Calculated properties

With r²SCAN+rVV10 with HSE06 band edges, we obtain for a Ba3As14 (011)/hexagonal CdSe (10-10) junction a valence offset (film less substrate) of 0.901 eV and a conduction offset (film less substrate) of 1.20 eV.

Calculations on a cubic ZnS (111)A/Sr3GaN3 (0001) junction with r²SCAN+rVV10 with HSE06 band edges yield a valence offset (film less substrate) of 0.320 eV and a conduction offset (film less substrate) of 2.30 eV.

With r²SCAN+rVV10 with HSE06 band edges, we obtain for a BaSe (100)/Ca2Si (100) junction a valence offset (film less substrate) of -2.31 eV and a conduction offset (film less substrate) of -0.321 eV.

With r²SCAN+rVV10 with HSE06 band edges, we obtain for a BaAgSb (0001)/GaSb (111)B junction, lattice match 3 a valence offset (film less substrate) of 0.183 eV and a conduction offset (film less substrate) of -0.0763 eV.

With r²SCAN+rVV10 with HSE06 band edges, we obtain for a Si (100)/InPO4 (011) junction a valence offset (film less substrate) of 2.89 eV and a conduction offset (film less substrate) of -0.520 eV.

Calculations on F-43m CdSe(111)A on I222 Ag2BaSnSe4(010) with r²SCAN+rVV10 with HSE06 band edges yield a valence offset (film less substrate) of -1.00 eV and a conduction offset (film less substrate) of -0.482 eV.

With r²SCAN+rVV10 with HSE06 band edges, we obtain for a Cu2CdGeSe4 (001)/GaAs (100) junction a valence offset (film less substrate) of -0.995 eV and a conduction offset (film less substrate) of -1.47 eV.

Calculations on a Cs2PbCl6 (110)/Si (110) junction, lattice match 2 with r²SCAN+rVV10 with HSE06 band edges yield a valence offset (film less substrate) of -1.71 eV and a conduction offset (film less substrate) of -0.405 eV.

Calculations on a cubic GeTe (110)/tetragonal HfO2 (100) junction with r²SCAN+rVV10 with HSE06 band edges yield a valence offset (film less substrate) of 4.03 eV and a conduction offset (film less substrate) of -1.99 eV.

With r²SCAN+rVV10 with HSE06 band edges, we obtain for a MgAl2Se4 (0001)/ScAlN2 (110) [wurtzite (10-10)] junction, lattice match 2 a valence offset (film less substrate) of -0.164 eV and a conduction offset (film less substrate) of -2.42 eV.

With r²SCAN+rVV10 with HSE06 band edges, we obtain for a SnO2 (110)/Pr2O2Te (101) junction (remark: 4f levels left out) a valence offset (film less substrate) of -4.04 eV and a conduction offset (film less substrate) of -3.43 eV.

Calculations on an YScO3 (001)/Ba2NF (10-14) junction with r²SCAN+rVV10 with HSE06 band edges yield a valence offset (film less substrate) of -1.89 eV and a conduction offset (film less substrate) of 2.58 eV.

Calculations on Fddd InOF(101) on Imma SiB3(010) with r²SCAN+rVV10 with HSE06 band edges yield a valence offset (film less substrate) of -2.18 eV and a conduction offset (film less substrate) of -1.22 eV.

Calculations on Fm-3m KCl(110) on P42/mnm SnO2(110), fit 3 with r²SCAN+rVV10 with HSE06 band edges yield a valence offset (film less substrate) of 0.0390 eV and a conduction offset (film less substrate) of 3.78 eV.

Calculations on a CoAl2O4 (100)/MgO (100) junction with r²SCAN+rVV10 with HSE06 band edges yield a valence offset (film less substrate) of -0.155 eV and a conduction offset (film less substrate) of -1.76 eV.

Calculations on Pa-3 MgTe2(110) on F-43m ZnSe(110) with r²SCAN+rVV10 with HSE06 band edges yield a valence offset (film less substrate) of 0.533 eV and a conduction offset (film less substrate) of -0.0667 eV.